Simulation summary

Compound; Symmetry; System; Method; ε_zz (z normal to the (110) plane) [%]
BaS3; P-421m; -1% biaxial strain in the (110) plane; GGA-PBEsol; 0.429
ditantalum silicide; I4/mcm; +2% biaxial strain parallel to (110); GGA-PBEsol; -1.392